First-principles data

Calculations on InNbO4 (Cmcm) with r2SCAN meta-GGA yield a heat of formation of -2.37 eV atom⁻¹.
With r2SCAN meta-GGA, we obtain for Ni₆SnSi (P4/mmm) a net spin moment with SOC of 0.25 μB per formula unit.
Calculations on PdAg₂Al₆ (Immm) with r2SCAN meta-GGA yield an elastic shear modulus of 35.1 GPa, a tensile modulus of 94.4 GPa, a Poisson's ratio of 0.34, a volumetric mass density of 4.96 g cm⁻³, a bulk modulus of 101 GPa and an elastic anisotropy (universal index) of 0.52.
With r2SCAN+rVV10, we obtain for C₁₈H₂₀N₄NiO₆ (P1̄) a local magnetic moment on Ni of 1.66 μ_B.
With r2SCAN meta-GGA, we obtain for Cu₃PO₄ (I4̄2m) a mean Bader atomic volume of copper of 12.8 Å³, a mean Bader atomic volume of phosphorus of 2.8 Å³ and a mean Bader atomic volume of oxygen of 12.0 Å³.
Calculations on AgSi2BO6 (C2/c) with r2SCAN meta-GGA yield a me* (DOS) of 0.62 m_e, a conduction-band effective DOS at 300 K of 1.2e+19 cm⁻³, an E_CB2 − E_CB1 of 2.28 eV, a hole effective mass of 4.1 m_e, a mh* (DOS) of 4.1 m_e and an effective valence band density of states (300 K) of 2.1e+20 cm⁻³.
With r2SCAN meta-GGA, we obtain for YSc₂MgO (P4/mmm) a 11 component of the elastic stiffness tensor in Voigt notation of 134 GPa, a 12 component of the elastic stiffness tensor in Voigt notation of 67.4 GPa, a 13 component of the elastic stiffness tensor in Voigt notation of 45.3 GPa, a 33 component of the elastic stiffness tensor in Voigt notation of 163 GPa, a 44 component of the elastic stiffness tensor in Voigt notation of 64.8 GPa and a 66 component of the elastic stiffness tensor in Voigt notation of 79.2 GPa.
With r2SCAN+rVV10 shifted to the HSE06 gap, we obtain for Ba2UAs3 (C2/m) a theoretical offset of the absorption onset above the band gap of 0.13 eV, a direct-transition absorption onset at α = 10 × 10⁴ cm⁻¹ of 1.28 eV, an α_dir(589 nm) of 34 per μm and an ideal solar cell efficiency η (thickness L = 0.5 μm, direct absorption) of 26.8 %.